## bilayer of α-In2Se3-type In2S3 (fourfold side up) on α-In2Se3-type In2S3 (fourfold side down) midway between AbBcA BaCcB and AbBcA CbAaC stacking, layers pressed together at 2 GPa, registry given from bottom to top, anions as capital letters
LDA results
remark: not checked against measurements; a layer's own planes slip at some shifts, so it may keep its form only by symmetry
energy (enthalpy) relative to AbBcA BaCcB stacking: 45.61 meV per unit cell
d_int (distance between the layers' facing atomic planes): 2.658 Å